DFT results

ScZrPSe in R3m, (11-20) surface, 9.2 Å film by GGA-PBEsol => N(E) within ~0.2 eV of E_F 0.597 states/eV per atom
Ba2Pt3PdGe4 in P-4m2, neutral Va_Ge (site 3 of 3), supercell of 30 atoms by GGA-PBEsol => N(E) within ~0.4 eV of E_F 0.482 states/eV per atom
NiZnAs in F-43m by BLYP => N(E) within ~0.4 eV of E_F 0.412 states/eV per atom
YZnSn2 in P4/nmm by r²SCAN => N(E) within ~0.2 eV of E_F 0.377 states/eV per atom
NbVN2 in P-6m2, B substituting for N (next to 6 V), 1 in 24 by HSE06 => N(E) within ~0.4 eV of E_F 0.245 states/eV per atom
BaInBi4 in F-43m, Mg substituting for In, 1 in 4 by r2SCAN+SOC => substitution energy E_sub 0.51 eV
Ga5Al3As8 in P-4m2 by HSE06 => computed largest spacing between adjacent energy levels near the Fermi level 1.860 eV, computed E_LUMO − E_HOMO 1.860 eV
K2HSBr(010) surface in P21/m, 12.0 Å thick layer by r2SCAN+D4 => electron affinity χ 1.29 eV